DFT results

| compound | space group | system | theory | remark | result |
|---|---|---|---|---|---|
| tetragonal Mg₅S₄Se | #139 | - | DFT-PBEsol | - | compression modulus 76 GPa |
| monoclinic CsK₃Au₂Sb₂ | #6 | in the CsK₃Au₂As₂ lattice | DFT-PBEsol | doubtful | orientationally averaged electronic relative permittivity εr,∞ 8.682; n∞ (orientational average) 2.946 |
| Mo2RuCu | P4mm | - | r2SCAN+D3(BJ)-ATM | - | mean atomic volume 14.1 Å3/atom |
| orthorhombic Sn₅S₃Se₂ | #71 | - | DFT-PBEsol | - | ρ 5.690 g/cc; average nearest-neighbor distance 2.882 angstrom; a-axis length 4.119 angstrom; b lattice parameter 5.837 angstrom; length of lattice vector c 20.58 angstrom; ⟨dNN⟩ (Sn site, 6-fold coordination) 2.914 angstrom |
| rhombohedral Mg₃Zn₄Se₇ | #160 | - | DFT (r2SCAN) | - | formation energy -1.10 eV atom⁻¹ |
| tetragonal Cs₄KF₅ | #79 | - | PET-MAD-S 1.6 (machine-learned potential) | - | softest optical mode frequency at q = 0 (negative if unstable) 37.02 cm⁻¹ |
| LaZn3 | Pmmn | on the lattice of LaAl3 | vdW-DF-C09 | - | D(E) averaged from about 0.2 eV below to about 0.2 eV above EF 0.834 states/eV per atom |
| cubic LiHfPtGa | #216 | - | WC | - | calculated minimum vertical band gap 2.091 eV |
| rhombohedral InGaZnO₄ | #160 | - | PET-OMat-S (machine-learned potential) | - | average lattice thermal conductivity at room temperature 15.79 W/(m K); phonon thermal conductivity κph in the plane normal to c at room temperature 18.79 W/(m K); phonon thermal conductivity along the c-axis at room temperature 9.811 W/(m K); directionally averaged lattice thermal conductivity at room temperature without isotope scattering 16.14 W/(m K) |
| tetragonal SrYRu₂Ge₂ | #99 | in the SrCaRu₂Ge₂ lattice | hybrid DFT (HSE06) | - | D(E) averaged from about 0.2 eV below to about 0.2 eV above EF 0.523 states/eV per atom |
| chalcopyrite-type CuPN₂ | - | - | r2SCAN+D4 | - | calculated minimum vertical band gap 2.374 eV |
| trigonal FrRbAg₂Te₂ | #164 | [11-20]–[1-100] shear strain: +2.25% | hybrid DFT (HSE06) | - | softest optical mode frequency at q = 0 (negative if unstable) 32.49 cm⁻¹ |
| orthorhombic MgZn₄S₄Se | #44 | - | DFT (r2SCAN) | - | a-axis length 3.886 angstrom; b lattice parameter 3.887 angstrom; length of lattice vector c 27.52 angstrom; ρ 3.939 g/cc; average nearest-neighbor distance 2.365 angstrom |
| monoclinic Nb₂Ti₂CN | #6 | in the Hf₂Ti₂CN lattice | DFT (r2SCAN) | - | D(E) averaged from about 0.2 eV below to about 0.2 eV above EF 0.488 states/eV per atom; direction-averaged ωp 3.193 eV; bulk resistivity × MFP, directional mean 17.06 10⁻¹⁶ Ω m² |
| tetragonal InBi | #129 | - | DFT (r2SCAN) | doubtful: it relaxed to a cell whose proportions differ from the given one's by over 8% | softest optical mode frequency at q = 0 (negative if unstable) 40.87 cm⁻¹ |
| orthorhombic GaAl₂Sb₃ | #21 | - | DFT (r2SCAN) | - | Voigt–Reuss–Hill shear modulus 32.97 GPa; Young's modulus (Voigt–Reuss–Hill average) 82.42 GPa; Hill-averaged Poisson ratio 0.250; Vickers hardness (empirical model) 4.978 GPa; vL (polycrystal) 4.631 km s⁻¹ |